crystal, case, theory, remark, result
bare AlN(10-10), "surface Al atom (bonded to 3 N, and to Cl of the adsorbate; level with the adsorbate-free surface's top heavy atom; Al-N 1.78 to 1.90 Å, Al-adsorbate Cl 2.29 Å; one of 2 alike) beside intact adsorbed TaCl5, coverage 1.08 per nm²", HSE06 ΔSCF on r²SCAN+rVV10 geometries, "its lab check passed, but had no case like this; partly dissociated, with a bond stretched by over 18%; at best metastable, as a reacted form is lower", Al 2p3/2 chemical shift referenced to the substrate's own Al 2p3/2 line 0.40 eV
amorphous Al2O3 with 7.2 F per nm², "surface Al atom (bonded to 2 F and 2 O, and to F of the adsorbate; 1.0 Å below the adsorbate-free surface's top heavy atom) beside reacted F2 (split into 2 × F (on Al)), coverage 0.90 per nm²", r²SCAN ΔSCF on r²SCAN+rVV10 geometries, "its lab check passed, but had no case like this; one small patch, and a learned potential made the glass; the surface is metastable, as it has a lower form; other products may be lower", Al 2p3/2 chemical shift referenced to the substrate's own Al 2p3/2 line 0.36 eV; initial-state part of BE(Al 2p3/2) − BE(substrate Al 2p3/2) -0.22 eV; Al 2p3/2 final-state shift vs. the substrate line 0.58 eV